amorphous InGaZnO4 of low density (5.24 g/cm³), O atom (neighbours Ga at 1.81 Å (which has 3 O), Ga at 1.94 Å (5 O), In at 2.11 Å (5 O); 4.58 Å from the defect) at an O vacancy holding one H (charge 0; as H on metal; the missing O was bonded to 1 In and 2 Zn; nearest metals Zn at 1.9 Å, In at 2.4 Å, Zn at 2.9 Å, Ga at 3.1 Å and Ga at 3.4 Å) | LAK on r2SCAN geometries (remark: a learned potential made the glass; the structure isn't a minimum in HSE06; this form is never the stable one in HSE06) | s-orbital spin population in the atom's PAW sphere: 0.004 electrons | α minus β p-electron population in the atom's PAW sphere: 0.056 electrons